Simulation summary

r²SCAN, with faces that PET-OMat relaxed and DFT didn't predicts that LaUSe2 [R-3m] has a formation energy ΔEf of a 5 nm nanocrystal, based on slabs optimized with a machine-learning force field alone of -1.712 eV per atom.
r²SCAN, with faces that PET-OMat relaxed and DFT didn't predicts that Li3U3Sb4 [I-43d, No. 220] (face: (1 0 0)) has a formation energy ΔEf of a 5 nm nanocrystal, based on slabs optimized with a machine-learning force field alone of -0.446 eV per atom.